monoclinic Cu2AuF6 in C2/c, #15 by r²SCAN+U → field gradient Vzz (Cu) -16.6 ×10²¹ V/m², field gradient's asymmetry (Cu) 0.04, quadrupole coupling size (Cu) 88.3 MHz, highest NQR line (Cu) 44.2 MHz